formula	case	functional	remark	result
H_i near the a-HfO$_{2}$/a-SiO$_{2}$ interface	z = 2.5 Å into a-SiO$_{2}$ (z = 0 at interface 2), nearest bonded atoms 1 O at q = +1 and 1 Si at q = -1	TASK	one site in one model; includes a wider rearrangement of the stack; not converged with the cell's size; the same calculation in HSE06 missed its lab check	transition level above valence band of amorphous HfO2 (+1/-1) 2.90 eV
an O vacancy near the interface of amorphous HfO2 on amorphous Al2O3	0.5 Å into the amorphous Al2O3 from interface 2, at a site bonded to 2 Al + 1 Hf	HISS	one site in one model; the glass itself may hold the carrier; the same calculation in HSE06 missed its lab check	transition level above valence band of amorphous HfO2 (0/-2) 5.70 eV